At the PBE level, WHfO4 (Pmmm) shows a density of states within about 0.4 eV of the Fermi energy of 0.496 states/eV per atom.

At the LDA level, A15 Mo3Al shows a density of states within about 0.4 eV of the Fermi energy of 0.413 states/eV per atom, a G_VRH of 131.6 GPa, a Hill-averaged Young's modulus of 335.5 GPa, an elastic stiffness c11 of 475.4 GPa, an elastic stiffness c12 of 134.1 GPa and an elastic stiffness c44 of 110.5 GPa.

According to r²SCAN, CuIr (P4/mmm) has a density of states within about 0.4 eV of the Fermi energy of 1.322 states/eV per atom and an alloy formation energy referenced to the Fm-3m phases of iridium and copper of 263.1 meV atom⁻¹.

At the r²SCAN+rVV10 level, Ge substituting for Si (site 1 of 2) in TiPtSi2 (Pmn21) (25% Ge) shows a density of states within about 0.4 eV of the Fermi energy of 0.376 states/eV per atom.

At the PBEsol level, Sn_i (q = 0) in Sn2SiGe3 (P3m1) (24-atom cell) shows a density of states within about 0.4 eV of the Fermi energy of 0.190 states/eV per atom.

At the PBEsol level, Te_Sb in Ga3PAsSb (P3m1) (1 in 4) shows a density of states within about 0.4 eV of the Fermi energy of 0.150 states/eV per atom.

At the optB86b-vdW level, Ge_Ni in PtNiCuAl3 (R3m) (1 in 4) shows a density of states within about 0.4 eV of the Fermi energy of 0.439 states/eV per atom.

At the PBEsol level, the (10-10) surface of WN (P63mc) (10.0 Å film) shows a density of states within about 0.4 eV of the Fermi energy of 0.605 states/eV per atom.

At the r²SCAN level, Si_Ge in LaCu2Ge2 (I4/mmm) (10% Si) shows a density of states within about 0.4 eV of the Fermi energy of 0.262 states/eV per atom.

According to PBEsol, Si_i (q = 0) in Si3GeSn2 (P3m1) (24-atom cell) has a density of states within about 0.4 eV of the Fermi energy of 0.193 states/eV per atom.

At the PBE+D3(BJ) level, InGaNAs (Pmm2) (under -2% of biaxial strain in the (100) plane (on the ordered crystal's own axes)) shows a density of states within about 0.4 eV of the Fermi energy of 0.151 states/eV per atom.

According to PBEsol, Sn_Ga in ordered In0.5Ga0.5As0.5Sb0.5 (R3m) (1 in 7) has a density of states within about 0.4 eV of the Fermi energy of 0.157 states/eV per atom.

At the PBEsol level, Pb substituting for Ti (next to 2 C and 4 N) in Ti2CN (Pmmn) (25% Pb) shows a density of states within about 0.4 eV of the Fermi energy of 0.398 states/eV per atom.

According to PBE, Hf_i (q = 0) in fcc hafnium (27-atom cell) has a density of states within about 0.4 eV of the Fermi energy of 1.275 states/eV per atom.

According to PBEsol, A15 niobium-tin (remark: doubtful) has a density of states within about 0.4 eV of the Fermi energy of 1.063 states/eV per atom.

At the r²SCAN+D3(BJ) level, Sb_Ge in Si3CGe2 (I-4m2) (25% Sb) shows a density of states within about 0.4 eV of the Fermi energy of 0.185 states/eV per atom.

According to PBE+D3(BJ), Ga_Si (next to 4 C) in Si2CGe (P3m1) (6.25% Ga) (remark: doubtful) has a density of states within about 0.4 eV of the Fermi energy of 0.115 states/eV per atom.

At the LDA level, TiTaSi4 (P21/m) shows a density of states within about 0.4 eV of the Fermi energy of 0.402 states/eV per atom.

According to vdW-DF-cx, Sc_Nb in NbMoCo4 (F-43m) (1 in 4) has a density of states within about 0.4 eV of the Fermi energy of 1.624 states/eV per atom, a spin polarisation near the Fermi level of -0.40 %, a total magnetic moment per cell of 0.337 Bohr magnetons and a highest spin moment of any atom of 0.023 Bohr magnetons.

According to r²SCAN+rVV10, Cl_Te (site 2 of 2) in Hf4TaS6Te4 (P-3m1) (1 in 16) has a density of states within about 0.4 eV of the Fermi energy of 0.339 states/eV per atom.

At the rev-vdW-DF2 level, Sb_Sn in a sheet of HfSnS2Se2 (16.7% Sb) (remark: doubtful) shows a density of states within about 0.4 eV of the Fermi energy of 0.178 states/eV per atom.

According to revTPSS, Au3Bi3In2Sn (P3m1) has a density of states within about 0.4 eV of the Fermi energy of 0.427 states/eV per atom.

At the PBE level, HfRu2IrO8 (Pmmm) shows a density of states within about 0.4 eV of the Fermi energy of 0.567 states/eV per atom.

According to rev-vdW-DF2, a neutral Mo-on-Nb antisite in NbMoSe3Te (P3m1) (24-atom cell) has a density of states within about 0.4 eV of the Fermi energy of 0.408 states/eV per atom.

According to PBEsol, LaThZn (Ima2) has a density of states within about 0.4 eV of the Fermi energy of 1.165 states/eV per atom, a G_VRH of 23.98 GPa, a Hill-averaged Young's modulus of 63.36 GPa, a highest zone-center phonon frequency of the computed cell of 182.5 cm⁻¹, an excess enthalpy over a mechanical mixture of I4/mcm Th2Zn and I4/mcm La2Zn of 38.62 meV atom⁻¹ and a Poisson's ratio (Voigt–Reuss–Hill average) of 0.321.

According to r²SCAN, As_S (site 5 of 8) in ordered TiW0.5Mo0.5S4 (P3m1) (1 in 24) has a density of states within about 0.4 eV of the Fermi energy of 0.295 states/eV per atom.

At the r²SCAN level, HfZr2N3 (P-3m1) shows a density of states within about 0.4 eV of the Fermi energy of 0.298 states/eV per atom.

According to LDA, a neutral Ge-on-Sn antisite (site 2 of 2) in SnSiGe2 (R3m) (32-atom cell) has a density of states within about 0.4 eV of the Fermi energy of 0.075 states/eV per atom.

At the PBEsol level, a (010) slab of orthorhombic palladium monogermanide (7.1 Å film) shows a density of states within about 0.4 eV of the Fermi energy of 0.435 states/eV per atom.

At the GFN1-xTB (tight binding) level, CSi3 (R3m) shows a density of states within about 0.4 eV of the Fermi energy of 0.117 states/eV per atom.

At the r²SCAN level, O_i (q = 0) in LaPd2Ge2 (I4/mmm) (25-atom cell) shows a density of states within about 0.4 eV of the Fermi energy of 0.477 states/eV per atom.

At the PBE level, rutile iridium oxide shows a density of states within about 0.4 eV of the Fermi energy of 0.467 states/eV per atom.